Calculated properties

hexagonal SrMgAl4 (#191), +2% [11-20] uniaxial strain
functional: PBEsol
electronic DOS in a window of about ±0.2 eV centered on the Fermi energy: 0.514 states/eV per atom